Simulation summary

Task: estimate the HSE06 result for cubic NiPt3Al8 (Pm-3m).
Answer: formation energy -0.9 eV per atom

Task: estimate the r2SCAN+SOC result for trigonal Y3Sb2S (P-3m1).
Answer: formation energy -1.7 eV per atom

Q: What does N12 give for hexagonal CaCuB (P-6m2) (remark: doubtful: it relaxed to a cell whose proportions differ from the given one's by over 8%)?
A: The formation energy is 0.3 eV per atom.

Task: estimate the BLYP result for InAlO3 (Pmn21).
Answer: formation energy -2.1 eV per atom

Task: estimate the rSCAN result for cubic Zr3FeO (Pm-3m) (remark: not the ground state; doubtful: it includes the strain energy of another functional's geometry).
Answer: formation energy -1.1 eV per atom

Q: What does r²SCAN give for rhombohedral Si3Te4 (R-3m) (remark: doubtful: it includes the strain energy of another functional's geometry)?
A: The formation energy is 0.1 eV per atom.

Q: What does PBEsol give for Rb5AuI4 (I4/mmm)?
A: The formation energy is -1.3 eV per atom.

Task: estimate the rVV10 result for trigonal HgSnGaF6 (P3).
Answer: formation energy -2.2 eV per atom

Q: What does PBEsol give for tetragonal HfPtAgCu (I-4m2)?
A: The formation energy is -0.4 eV per atom.

Q: What does RPA@r2SCAN give for tetragonal BaLaAuO4 (I4mm)?
A: The formation energy is -2.0 eV per atom.

Task: estimate the SOGGA result for defect chalcopyrite CdAl2Se4.
Answer: formation energy -0.7 eV per atom

Task: estimate the HSE06 result for tetragonal Co2RuAl3 (P4/mmm).
Answer: formation energy -0.6 eV per atom